DFT results

Q: What does PBEsol give for yavapaiite-type SrGeP2O8 (C2/m) (uniaxially strained by -1% along [010])?
A: The softest optical mode frequency at q = 0 (negative if unstable) is 41.22 cm-1, the one-third of the trace of the high-frequency dielectric tensor is 3.007 and the orientationally averaged refractive index in the long-wavelength limit is 1.734.

Task: estimate the MACE-MPA-0 (machine-learned potential) result for ordered TaGe0.5Si1.5 (Cm).
Answer: softest optical mode frequency at q = 0 (negative if unstable) 107.7 cm-1

Q: What does HISS give for YNi4Ga (Cmmm) (keeping the YNi4Si lattice)?
A: The softest optical mode frequency at q = 0 (negative if unstable) is 106.6 cm-1.

Task: estimate the PBEsol result for TiNbNi2Zn2 (P-3m1).
Answer: softest optical mode frequency at q = 0 (negative if unstable) 104.8 cm-1, ρab (phonon-limited, 300 K) 25.09 uOhm cm, c-axis ρe-ph at 300 K 10.92 uOhm cm, λep 0.281 and mean free path of electrons at 300 K 7.442 nm

Q: What does r2SCAN give for CoNi3Cu2 (P3m1)?
A: The softest optical mode frequency at q = 0 (negative if unstable) is 67.95 cm-1.

Task: estimate the Stillinger-Weber (force field) result for ordered Hg0.25Zn0.75S (P-43m).
Answer: softest optical mode frequency at q = 0 (negative if unstable) 105.4 cm-1

Task: estimate the r2SCAN result for cubic zinc peroxide (-4.5% equibiaxial strain in (001), other strain components zero).
Answer: softest optical mode frequency at q = 0 (negative if unstable) 119.1 cm-1, one-third of the trace of the high-frequency dielectric tensor 3.784 and orientationally averaged refractive index in the long-wavelength limit 1.945

Task: estimate the r2SCAN result for LiLa2RuO6 (C2/m) (remark: not the ground state).
Answer: softest optical mode frequency at q = 0 (negative if unstable) 88.27 cm-1

Q: What does HSE06 give for Na2SeI4 (I4/mmm)?
A: The softest optical mode frequency at q = 0 (negative if unstable) is -43.48 cm-1.

Task: estimate the PBEsol result for Y3CuZn2 (P-3m1).
Answer: softest optical mode frequency at q = 0 (negative if unstable) 62.78 cm-1, ρab (phonon-limited, 300 K) 73.39 uOhm cm, c-axis ρe-ph at 300 K 98.86 uOhm cm, λep 0.618 and mean free path of electrons at 300 K 2.375 nm

Task: estimate the r2SCAN result for Sc4In3N7 (R3m).
Answer: softest optical mode frequency at q = 0 (negative if unstable) 67.23 cm-1, mean κ_lat (T = 300 K) 9.870 W/(m·K), lattice thermal conductivity κ⊥ (normal to c) at 300 K 11.19 W/(m·K) and average κL at 300 K (isotopically pure) 9.878 W/(m·K)

Q: What does r2SCAN give for ordered Ga0.75Al0.25N (R3m)?
A: The softest optical mode frequency at q = 0 (negative if unstable) is 107.8 cm-1, the mean κ_lat (T = 300 K) is 128.0 W/(m·K), the lattice thermal conductivity κ⊥ (normal to c) at 300 K is 148.3 W/(m·K) and the average κL at 300 K (isotopically pure) is 144.2 W/(m·K).